First-principles data

| compound | symmetry | theory | remark | E_form [eV atom⁻¹] |
|---|---|---|---|---|
| BaScAgSe3 | P21/m | SCAN+rVV10 | doubtful: it includes the strain energy of another functional's geometry | -1.65 |
| Ba2Hf3O8 | C2/m, monoclinic | AM05 | doubtful: it includes the strain energy of another functional's geometry | -3.41 |